Computed values

| Crystal | Symmetry | System | experimental value | Method | Remark | Result |
|---|---|---|---|---|---|---|
| Li₂CuAlAs₂ | #160 | external pressure of 10 GPa | - | PBEsol | - | volume 14.7 Å3/atom |
| cubic SrHfO3 | Pm-3m | - | - | SCAN | doubtful: it includes the strain energy of another functional's geometry | E − E(P4mm) -0.36 meV per atom |
| LiH₂N | #138 | - | - | PBE+D3(BJ) | - | minimum optical phonon frequency ω_min at the Γ point (imaginary modes negative) 137.1 cm-1; mean high-frequency relative permittivity 3.028; orientationally averaged refractive index in the long-wavelength limit 1.740; extraordinary minus ordinary refractive index -0.046 |
| Ni₂GeSi | #26 | -1% uniaxial deformation along [010] | - | PBE | - | mean density of states in a window of roughly ±0.2 eV centred on E_F 0.292 states/eV per atom; strain energy 0.437 meV per atom; stress along the uniaxial loading direction (positive for tension) -1.217 GPa |
| yttria (Y₂O₃) | #115 | - | Y2O3 (Ia-3): bulk modulus = 145 GPa | PBEsol | - | K_0 117 GPa |
| HfMoTiO₆ | #156 | - | - | LDA | doubtful: the gap is so narrow that the bands may be crossed or inverted | calculated electronic band gap 0.02 eV |
| PtNiSi₂ | #4 | biaxially strained by +1% in the (001) plane | - | CHGNet 0.3.0 (machine-learned potential) | - | volume 14.0 Å3/atom |
| BaSr₂Ru₃O₉ | #123 | biaxially strained by +1% in the (100) plane | - | PBEsol | - | average in-plane stress (tensile positive) 3.945 GPa |
| sodium niobium oxide (NaNbO₃) | #33 | - | NaNbO3 (orthorhombic, Pbcm): density = 4.55 g/cm³ | LDA | - | mass per unit volume 4.791 g/cm3; mean nearest-neighbour distance 2.001 Å; lattice constant a 5.466 Å; cell length b 5.380 Å; unit-cell parameter c 7.728 Å; shortest Nb nearest-neighbor distance 1.895 Å |
| WPt₆Al₆ | #8 | biaxially strained by -3% in the (001) plane | - | PBE | - | mean density of states in a window of roughly ±0.4 eV centred on E_F 0.436 states/eV per atom |
| ScNbO4 | P-4m2 | on the lattice of YNbO4 | - | r2SCAN | - | mean nearest-neighbour distance 2.024 Å; mean distance d_avg of the 4 nearest atoms from the Sc site 2.070 Å |
| WCrS2Se2 | P3m1 | - | - | PET-MAD-S 1.6+D3(BJ) (machine-learned potential) | - | minimum optical phonon frequency ω_min at the Γ point (imaginary modes negative) 20.80 cm-1 |